DFT results

* YInGaN3 [C2/m, no. 12], under 12 GPa pressure: PBEsol mean electron effective mass 0.15 m_e
* ordered PbS0.5Se0.5, sheet, under an in-plane biaxial strain of +1%: r²SCAN mean electron effective mass 0.16 m_e
* Al5P2As2Sb [R3m, no. 160]: PBE+D3(BJ) mean electron effective mass 0.33 m_e
* SiSe2 [I-42d, no. 122]: r²SCAN (remark: doubtful) mean electron effective mass 0.55 m_e
* GeSe, sheet: PW91 (remark: doubtful) mean electron effective mass 0.20 m_e
* YScIn2N4 [Pmm2, no. 25], uniaxial strain ε = +1.6% along [100]: PBE mean electron effective mass 0.19 m_e
* ordered CdSe0.8Te0.2 [I-4m2, no. 119]: r²SCAN mean electron effective mass 0.09 m_e
* In2O3 [C2/m, no. 12], -1% biaxial strain parallel to (100): r²SCAN mean electron effective mass 0.19 m_e; vs measured: unstrained In2O3 (cubic, Ia-3): electron mass 0.3 m_e
* Cu4In3GaO8 [P-3m1, no. 164], +1.5% (0001) biaxial strain, out-of-plane dimension fixed: PBEsol (remark: doubtful: the gap is so narrow that the bands may be inverted) mean electron effective mass 0.47 m_e
* RbInZr2O6 [I-42m, no. 121]: revTPSS mean electron effective mass 0.42 m_e
* ideal beta-cristobalite SiO2, under 4.5 GPa pressure: MS2 mean electron effective mass 0.60 m_e; vs measured: SiO2 (amorphous): electron mass 0.5 m_e (film, tunnelling effective mass, thermally grown thin oxide, Fowler-Nordheim tunnelling)
* PbCaZr2O6 [I-42m, no. 121]: r²SCAN (remark: doubtful) mean electron effective mass 0.52 m_e
* Sc6InAlN8 [Pmmm, no. 47]: PBEsol mean electron effective mass 0.25 m_e
* In2PCl [R3m, no. 160]: PBE+D3(BJ) mean electron effective mass 0.20 m_e
* Sc2Ge2Te5 [P-3m1, no. 164]: rev-vdW-DF2 mean electron effective mass 0.46 m_e
* Pb2SnTiO6 [P4/mmm, no. 123]: PBE (remark: doubtful) mean electron effective mass 0.71 m_e
* ordered Hf0.25Zr0.75O2 [Amm2, no. 38], +1% (010) biaxial strain, out-of-plane dimension fixed: r²SCAN mean electron effective mass 0.89 m_e
* hexagonal BN, uniaxially strained by +1.6% along [1-100], zero transverse strain: r²SCAN mean electron effective mass 0.54 m_e
* MgZn2S3 [Cc, no. 9], strained +1.8% in shear between [001] and [010]: PBEsol mean electron effective mass 0.19 m_e
* ordered AlAs0.25Sb0.75 [P-4m2, no. 115]: PBE mean electron effective mass 0.11 m_e
* α-SnSe, strained +2.25% in shear between [001] and [100]: rev-vdW-DF2 mean electron effective mass 0.15 m_e
* SnHf3O8 [Immm]: PBEsol mean electron effective mass 0.50 m_e
* alpha-Sr3P2O8 [R-3m, no. 166]: PBE mean electron effective mass 0.46 m_e
* ZnSiN2 [R-3m, no. 166], strained +5.4% in shear between [0001] and [11-20]: LDA mean electron effective mass 0.37 m_e